Computed values

We ran PBEsol on a neutral vacancy on the In sublattice (V_In) (7-fold site) in cubic Co-In compound Co3In7 in Im-3m (In-rich limit, 40-atom supercell) and found that its formation energy is 1.16 eV. We ran optB88-vdW on a neutral vacancy on the Rh sublattice (V_Rh) in tetragonal magnesium rhodium platinum boride (MgRh2PtB) in P4/mmm (pure-element reservoirs, 30-atom supercell) (remark: doubtful: it includes the strain energy of another functional's geometry) and found that its formation energy is 0.49 eV. We ran r²SCAN+SOC on a neutral Ru-on-vanadium antisite (Ru_V) in cubic V-Ru-Pd compound V6RuPd in Pm-3 (pure-element reservoirs, 32-atom supercell) (remark: doubtful: it includes the strain energy of another functional's geometry) and found that its formation energy is -0.01 eV. We ran HSE06 on a neutral Co vacancy (site 2 of 7) in PdCo7Si2Ge2 in Pm (24-atom cell, from the pure elements) (remark: doubtful: it includes the strain energy of another functional's geometry) and found that its formation energy is 0.57 eV. When a neutral vacancy on the Zn sublattice (V_Zn) (site 1 of 2) in tetragonal ordered Mg0.375Cd0.375Zn0.25S in P-4 (pure-element reservoirs, 32-atom supercell) is calculated with WC (remark: doubtful: it includes the strain energy of another functional's geometry), the formation energy is 4.59 eV. We ran optB88-vdW on a neutral Sn-on-Se antisite (Sn_Se) (site 3 of 4) in monoclinic titanium tin tantalum selenide (TiSn2TaSe8) in C2/m (pure-element reservoirs, 24-atom supercell) (remark: doubtful: it includes the strain energy of another functional's geometry) and found that its formation energy is 0.88 eV. When a neutral vacancy on the Au sublattice (V_Au) in trigonal gold indium antimonide (AuInSb) in P3m1 (pure-element reservoirs, 27-atom supercell) is calculated with r²SCAN+SOC (remark: doubtful: it includes the strain energy of another functional's geometry), the formation energy is 0.59 eV. When a neutral vacancy on the Al sublattice (V_Al) (site 5 of 5) in rhombohedral Pt-Cu-Al compound Pt2Cu4Al9 in R3 (pure-element reservoirs, 30-atom supercell) is calculated with PBEsol, the formation energy is 1.34 eV. We ran r²SCAN+D3(BJ) on a neutral vacancy on the S sublattice (V_S) (site 3 of 3) in monoclinic barium thorium copper sulfide (Ba2ThCu2S5) in C2/m (pure-element reservoirs, 30-atom supercell) and found that its formation energy is 4.70 eV. We ran r2SCAN on a neutral Sn self-interstitial (Sn_i) in monoclinic ordered Sn0.5Si0.25Ge0.25O2 in C2 (pure-element reservoirs, 24-atom supercell) (remark: doubtful) and found that its formation energy is 1.22 eV. We ran r2SCAN on a neutral Te self-interstitial (Te_i) in monoclinic ordered Cd0.8Zn0.2Se0.8Te0.2 in Cm (pure-element reservoirs, 30-atom supercell) and found that its formation energy is 1.93 eV. We ran HSE06 on a neutral vacancy on the O sublattice (V_O) (site 3 of 4) in orthorhombic ordered Mg0.5Zn0.5O in Cmmm (pure-element reservoirs, 24-atom supercell) (remark: doubtful: it includes the strain energy of another functional's geometry) and found that its formation energy is 5.07 eV.